DFT results

Crystal & System & Functional & Remark & Result \\
\hline
the reaction SiHF2* → SiHF* + F* on Mo(110) & - & harmonic transition-state theory on RPBE//rev-vdW-DF2 & - & 200 °C forward rate constant, log10(k/s⁻¹) 6.6; 300 °C forward rate constant, log10(k/s⁻¹) 7.7; 400 °C forward rate constant, log10(k/s⁻¹) 8.4; log10 of the reverse rate constant in s⁻¹ at 300 °C, per site at unit coverages 6.7 \\
decomposition of surface-bound CH$_{3}$CHCH$_{2}$ to surface-bound CH$_{2}$CHCH$_{2}$ and hydrogen adatom on Ir(111) & - & harmonic transition-state theory on optB88-vdW//rev-vdW-DF2 & the same calculation in rev-vdW-DF2 missed its lab check on barriers & 200 °C forward rate constant, log10(k/s⁻¹) 6.8; 300 °C forward rate constant, log10(k/s⁻¹) 7.9; 400 °C forward rate constant, log10(k/s⁻¹) 8.6; log10 of the reverse rate constant in s⁻¹ at 300 °C, per site at unit coverages 4.3; log10 of the reactive uptake coefficient per gas-surface collision at T = 300 °C 0.0 \\
splitting of SiBr$_{3}$N(CH$_{3}$)$_{2}$* into N(CH$_{3}$)$_{2}$* and SiBr$_{3}$* on the tetragonal MoSi$_{2}$(112) surface with silicon as the outermost layer & - & harmonic transition-state theory on r2SCAN+rVV10//rev-vdW-DF2 & the same calculation in rev-vdW-DF2 missed its lab check on barriers; only an estimate, as no saddle converged & 200 °C forward rate constant, log10(k/s⁻¹) 2.4; 300 °C forward rate constant, log10(k/s⁻¹) 4.4; 400 °C forward rate constant, log10(k/s⁻¹) 5.8; log10 of the reverse rate constant in s⁻¹ at 300 °C, per site at unit coverages -6.2; log10 of the reactive uptake coefficient per gas-surface collision at T = 300 °C -5.5 \\
cyclo[C(CC)CHCHCCHCH]* + O* → cyclo[C(CC)CCHCCHCH]* + OH* on Ru(10$\bar{1}$1) & - & harmonic transition-state theory on rev-vdW-DF2 & this method missed its lab check on barriers & log10 k$_{fwd}$ (s⁻¹ per site, unit coverages) at 200 °C -4.9; log10 k$_{fwd}$ (s⁻¹ per site, unit coverages) at 300 °C -1.7; log10 k$_{fwd}$ (s⁻¹ per site, unit coverages) at 400 °C 0.5; log10 of the reverse rate constant in s⁻¹ at 300 °C, per site at unit coverages 3.9 \\
reaction Ni(iPr-amd)* → Ni(CH3CH(CH3)NC(CH3)NC(CH3)CH3)* + H* on Al/Ni-terminated NiAl(110) & iPr-amd: N,N'-diisopropylacetamidinate & harmonic transition-state theory on RPBE//rev-vdW-DF2 & - & 200 °C forward rate constant, log10(k/s⁻¹) 1.4; 300 °C forward rate constant, log10(k/s⁻¹) 3.5; 400 °C forward rate constant, log10(k/s⁻¹) 5.0; log10 of the reverse rate constant in s⁻¹ at 300 °C, per site at unit coverages 12.6 \\
the reaction TiI4* → TiI3* + I* on Si-terminated C54-TiSi2(111) & - & harmonic transition-state theory on rev-vdW-DF2 & this method missed its lab check on barriers; the saddle has no imaginary mode on a rigid slab; the saddle is mainly another motion than the bond's breaking & 200 °C forward rate constant, log10(k/s⁻¹) 11.9; 300 °C forward rate constant, log10(k/s⁻¹) 12.0; 400 °C forward rate constant, log10(k/s⁻¹) 12.0; log10 of the reverse rate constant in s⁻¹ at 300 °C, per site at unit coverages 5.5; log10 of the reactive uptake coefficient per gas-surface collision at T = 300 °C 0.0 \\
the reaction dmap* → CH3N(CH2)CH2CH(CH3)O* + H* on Ni(111) & dmap: 1-dimethylamino-2-propoxide & harmonic transition-state theory on rev-vdW-DF2 & this method missed its lab check on barriers & 200 °C forward rate constant, log10(k/s⁻¹) 5.1; 300 °C forward rate constant, log10(k/s⁻¹) 6.4; 400 °C forward rate constant, log10(k/s⁻¹) 7.4; log10 of the reverse rate constant in s⁻¹ at 300 °C, per site at unit coverages 5.8 \\
Al(C$_{2}$H$_{5}$)$_{2}$* → Al(C$_{2}$H$_{5}$)* + C$_{2}$H$_{5}$* on Al/Rh-terminated RhAl(110) & - & harmonic transition-state theory on optB88-vdW//rev-vdW-DF2 & the same calculation in rev-vdW-DF2 missed its lab check on barriers & 200 °C forward rate constant, log10(k/s⁻¹) 11.6; 300 °C forward rate constant, log10(k/s⁻¹) 11.8; 400 °C forward rate constant, log10(k/s⁻¹) 12.0; log10 of the reverse rate constant in s⁻¹ at 300 °C, per site at unit coverages 9.0 \\
decomposition of surface-bound CF$_{3}$CHO to surface-bound CF$_{3}$CO and hydrogen adatom on Rh(211) & - & harmonic transition-state theory on RPBE//rev-vdW-DF2 & - & 200 °C forward rate constant, log10(k/s⁻¹) 11.0; 300 °C forward rate constant, log10(k/s⁻¹) 11.4; 400 °C forward rate constant, log10(k/s⁻¹) 11.7; log10 of the reverse rate constant in s⁻¹ at 300 °C, per site at unit coverages 9.2; log10 of the reactive uptake coefficient per gas-surface collision at T = 300 °C -0.6 \\
surface reaction CH$_{3}$CH(CH$_{2}$)CH$_{3}$_ads → CH$_{3}$CH(CH)CH$_{3}$_ads + H_ads on CoAl(110), Al/Co termination & - & harmonic transition-state theory on rev-vdW-DF2 & this method missed its lab check on barriers & 200 °C forward rate constant, log10(k/s⁻¹) 11.0; 300 °C forward rate constant, log10(k/s⁻¹) 11.3; 400 °C forward rate constant, log10(k/s⁻¹) 11.6; log10 of the reverse rate constant in s⁻¹ at 300 °C, per site at unit coverages 5.9 \\
the reaction Ru(dmbd)* → Ru* + dmbd* on Ru/Si-terminated CsCl-type RuSi(110) & dmbd: 2,3-dimethylbutadiene & harmonic transition-state theory on r2SCAN+rVV10//rev-vdW-DF2 & the same calculation in rev-vdW-DF2 missed its lab check on barriers; the barrier may be too low, as DFT didn't follow the whole path; DFT didn't follow the whole path; the saddle is mainly another motion than the bond's breaking & 200 °C forward rate constant, log10(k/s⁻¹) -7.2; 300 °C forward rate constant, log10(k/s⁻¹) -3.6; 400 °C forward rate constant, log10(k/s⁻¹) -1.1; log10 of the reverse rate constant in s⁻¹ at 300 °C, per site at unit coverages 6.7 \\
the reaction cyclo[CH2CH2CH2CHCH]* → cyclo[CH2CH2CHCHCH]* + H* on Si-terminated PtSi(011) (axes b < a < c) & - & harmonic transition-state theory on RPBE//rev-vdW-DF2 & no saddle, as the path falls straight to the products & 200 °C forward rate constant, log10(k/s⁻¹) 2.1; 300 °C forward rate constant, log10(k/s⁻¹) 4.1; 400 °C forward rate constant, log10(k/s⁻¹) 5.4; log10 of the reverse rate constant in s⁻¹ at 300 °C, per site at unit coverages 3.8; log10 of the reactive uptake coefficient per gas-surface collision at T = 300 °C -6.6 \\